Calculated properties

| Formula | Symmetry | System | measured | Theory | Remark | Result |
|---|---|---|---|---|---|---|
| monoclinic Ga2O3 | - | zirconium on the gallium site paired with a vacancy on the oxygen sublattice, Ga site with 6 O neighbours at a mean 2.00 Å and O site with 3 Ga neighbours at a mean 1.87 Å, magnetic moment 1 μ_B at q = +2 and 0 μ_B at q = +1, metastable configuration at q = +2 | - | DFT (r2SCAN) | one charge is never the lowest (negative U); the pair isn't bound at some charges; this method missed its lab check | (+1/+2) defect level above the top of the valence band 0.69 eV; (+1/+2) defect level below the bottom of the conduction band 2.33 eV |
| orthorhombic Si2CN4 | Aea2 | rhodium on the silicon site | - | DD-RSH-CAM | less sure for a partly filled d or f shell; the carriers may be the host's own; a charge may not be stable | (+1/+3) defect level above the top of the valence band 0.61 eV; (+1/+3) defect level below the bottom of the conduction band 6.85 eV; (-3/-2) defect level above the top of the valence band 6.26 eV; (-3/-2) defect level below the bottom of the conduction band 1.19 eV; (-4/-3) defect level above the top of the valence band 6.88 eV; (-4/-3) defect level below the bottom of the conduction band 0.58 eV |
| Cl_ad on free-standing 1L 2H-MoS2 at ε_biax = −2% | - | - | - | r2SCAN+rVV10 | such values missed their lab check | (0/+1) defect level above the top of the valence band 0.19 eV; donor ionization energy (0/+1) 1.84 eV; (+1/0) charge transition level relative to the vacuum level -5.91 eV; acceptor ionization energy (-1/0) 1.14 eV; (-1/0) defect level below the bottom of the conduction band 0.89 eV; (0/-1) charge transition level relative to the vacuum level -4.96 eV |
| substitutional Ta on the Mo site of freestanding single-layer Janus MoSSe (2H phase) | - | - | - | dielectric-dependent range-separated hybrid r2SCAN | a charge is only barely stable; such values missed their lab check | (0/+1) defect level above the top of the valence band 0.14 eV; donor ionization energy (0/+1) 2.45 eV; (+1/0) charge transition level relative to the vacuum level -6.19 eV |
| rhombohedral Bi2Te3 | - | interstitial gold | - | hybrid DFT (HSE06) | a charge may not be stable; a lower state may be missing; spin-orbit coupling matters here, and is left out; less sure for a partly filled d or f shell; this method missed its lab check | (-1/+1) defect level above the top of the valence band 0.82 eV; (-1/+1) defect level below the bottom of the conduction band 0.05 eV |
| zinc-blende GaAs | F-43m | Ga on As's site next to a vacancy of As, net spin 1 μB at charge 0 and 0 μB at charge -1, in a metastable form at charge -1 | - | DFT (r2SCAN) | this method missed its lab check | acceptor ionization energy (-1/0) 0.39 eV; (-1/0) defect level below the bottom of the conduction band 0.57 eV |
| tetragonal HfSiO4 | I41/amd | boron on the silicon site paired with fluorine on the oxygen site, ground-state structure at each charge state q | - | HSEsol | not checked against measurements | (0/+1) defect level above the top of the valence band 0.28 eV; pressure coefficient of the (+1/0) charge transition level with respect to the valence band edge -10 meV/GPa; ∂(E_CBM − ε(+1/0))/∂P 32 meV/GPa |
| cubic BAs | - | interstitial manganese | - | hybrid DFT (HSE06) | a lower state may be missing; less sure for a partly filled d or f shell; a charge may not be stable; this method missed its lab check | (+1/+2) defect level above the top of the valence band 0.28 eV; (+1/+2) defect level below the bottom of the conduction band 1.55 eV; acceptor ionization energy (-1/0) 1.79 eV; (-1/0) defect level below the bottom of the conduction band 0.04 eV |
| alpha-Al2O3 | R-3c | gallium on the aluminum site paired with interstitial hydrogen, ground-state structure at each charge state q | - | DFT (r2SCAN) | not checked against measurements | (-1/+1) defect level above the top of the valence band 4.46 eV; pressure coefficient of the (+1/-1) charge transition level with respect to the valence band edge 6 meV/GPa; ∂(E_CBM − ε(+1/-1))/∂P 44 meV/GPa |
| 4H-SiC | - | aluminum on the silicon site paired with chlorine on the carbon site, ground-state structure at each charge state q | - | DD-r2SCAN | its two charges lie on unlike sites or axes; not checked against measurements | (+1/+2) defect level above the top of the valence band 2.24 eV; pressure coefficient of the (+2/+1) charge transition level with respect to the valence band edge 8 meV/GPa; ∂(E_CBM − ε(+2/+1))/∂P -5 meV/GPa |
| InAlP2 | P-4m2 | Ir on Al's site | - | r2SCAN with HSE06 band edges | spin-orbit coupling matters here, and is left out; less sure for a partly filled d or f shell; a charge may not be stable | (-2/-1) defect level above the top of the valence band 2.06 eV; (-2/-1) defect level below the bottom of the conduction band 0.21 eV |
| rhombohedral TiBaO3 | R3m | nitrogen on the oxygen site | - | hybrid DFT (HSE06) | the host's gap is unsure; not checked against measurements | (+3/+4) defect level above the top of the valence band 1.19 eV; (+3/+4) defect level below the bottom of the conduction band 2.97 eV; (+2/+3) defect level above the top of the valence band 1.77 eV; (+2/+3) defect level below the bottom of the conduction band 2.39 eV; (-1/+2) defect level above the top of the valence band 1.78 eV; (-1/+2) defect level below the bottom of the conduction band 2.37 eV |
| monoclinic HfO2 | P21/c | F on O's site next to In on Hf's site, in its lowest form at each charge | - | hybrid DFT (HSE06) | not checked against measurements | (0/+1) defect level above the top of the valence band 0.35 eV; pressure coefficient of the (+1/0) charge transition level with respect to the valence band edge -4 meV/GPa; ∂(E_CBM − ε(+1/0))/∂P 4 meV/GPa |
| rutile TiO2 | P42/mnm | interstitial molybdenum | - | G₀W₀@r2SCAN + r2SCAN relaxation energies | a lower state may be missing; less sure for a partly filled d or f shell; the host's gap is unsure; not converged with the cell's size; not checked against measurements | (0/+1) defect level above the top of the valence band 2.69 eV |
| diamond cubic Si | Fd-3m | oxygen substitutional, M_tot = 1 μ_B at q = +1, M_tot = 0 μ_B at q = 0 | Si (Fd-3m): defect level below the conduction band 0.15 eV (single crystal, for O, oxygen donor, deeper level, DLTS), defect level below the conduction band 0.03 eV (for O, donor) | DD-r2SCAN | it has rearranged away from the named sites | (0/+1) defect level above the top of the valence band 0.09 eV; donor ionization energy (0/+1) 1.06 eV |
| fluorine adatom defect on an unsupported 2H-WSe2 monolayer with 2% in-plane biaxial tensile strain | - | - | - | dielectric-dependent range-separated hybrid r2SCAN | such values missed their lab check | (0/+1) defect level above the top of the valence band 0.53 eV; donor ionization energy (0/+1) 1.76 eV; (+1/0) charge transition level relative to the vacuum level -5.32 eV; acceptor ionization energy (-1/0) 1.05 eV; (-1/0) defect level below the bottom of the conduction band 1.23 eV; (0/-1) charge transition level relative to the vacuum level -4.79 eV |
| PbZrO3 | Pbam | Mo on Zr's site | - | r2SCAN with HSE06 band edges | less sure for a partly filled d or f shell; a charge may not be stable; the host's gap is unsure | (0/+1) defect level above the top of the valence band 2.55 eV; donor ionization energy (0/+1) 1.30 eV; acceptor ionization energy (-1/0) 2.73 eV; (-1/0) defect level below the bottom of the conduction band 1.12 eV; (-4/-1) defect level above the top of the valence band 3.75 eV; (-4/-1) defect level below the bottom of the conduction band 0.10 eV |
| substitutional CH3 on the Se site in a freestanding 2H-MoSe2 monolayer | - | - | - | r2SCAN+rVV10 | the same atoms are lower as another defect; such values missed their lab check | (0/+1) defect level above the top of the valence band 0.83 eV; donor ionization energy (0/+1) 0.74 eV; (+1/0) charge transition level relative to the vacuum level -4.75 eV; acceptor ionization energy (-1/0) 1.64 eV; (-1/0) defect level below the bottom of the conduction band -0.07 eV; (0/-1) charge transition level relative to the vacuum level -3.94 eV |
| tetragonal ordered AlSb0.5As0.5 | P-4m2 | bromine on the antimony site, atomically ordered alloy | - | DD-RSH-CAM | spin-orbit coupling matters here, and is left out | (0/+2) defect level above the top of the valence band 0.83 eV; (0/+2) defect level below the bottom of the conduction band 0.59 eV |
| monoclinic ZrO2 | P21/c | Ba on Zr's site, net spin 1 μB at charge +1 and 0 μB at charge 0 | - | DD-r2SCAN | the same atoms are lower as another defect | (0/+1) defect level above the top of the valence band 1.14 eV; donor ionization energy (0/+1) 4.87 eV |
| rhombohedral YOF | - | sulfur on the fluorine site | - | G₀W₀@r2SCAN + r2SCAN relaxation energies | an unsure finite-size correction; the host's gap may be too narrow; not converged with the cell's size; not checked against measurements | (+3/+5) defect level above the top of the valence band 2.24 eV; (+1/+3) defect level above the top of the valence band 2.26 eV |
| wurtzite GaN | P63mc | Cd on Ga's site next to Mg on Ga's site, in its lowest form at each charge | - | hybrid DFT (HSE06) | the pair may not be bound; not checked against measurements | (-2/-1) defect level above the top of the valence band 1.16 eV; pressure coefficient of the (-1/-2) charge transition level with respect to the valence band edge 2 meV/GPa; ∂(E_CBM − ε(-1/-2))/∂P 36 meV/GPa |
| luzonite Ga3AlAs4 | P-43m | Na on Al's site, an ordered alloy | - | DD-RSH-CAM | - | acceptor ionization energy (-1/0) 0.36 eV; (-1/0) defect level below the bottom of the conduction band 1.54 eV; (-2/-1) defect level above the top of the valence band 0.80 eV; (-2/-1) defect level below the bottom of the conduction band 1.09 eV |
| cubic In2O3 | - | hafnium on the indium site paired with a vacancy on the oxygen sublattice, In site with 6 O ligands, mean bond length 2.19 Å, net spin moment 0 μB when the charge is +3 and 1 μB when it is +2 | - | hybrid DFT (HSE06) | the pair isn't bound at some charges | (+2/+3) defect level above the top of the valence band 2.32 eV; (+2/+3) defect level below the bottom of the conduction band 0.28 eV |